DFT results

PBE predicts that rhombohedral ScCrO3 (scandium chromite) (space group R3c, rhombohedral) has a heat of formation of -2.71 eV atom⁻¹. vdW-DF-cx predicts that rhombohedral Bi2Sn3Br6 (space group R-3m, rhombohedral) has a heat of formation of -0.58 eV atom⁻¹. r²SCAN gives orthorhombic CoAlSi (space group Pnma, orthorhombic) a heat of formation of -0.32 eV atom⁻¹. r²SCAN gives monoclinic Na3CoF6 (sodium hexafluorocobaltate(III)) (space group P2_1/c, monoclinic) a heat of formation of -2.72 eV atom⁻¹.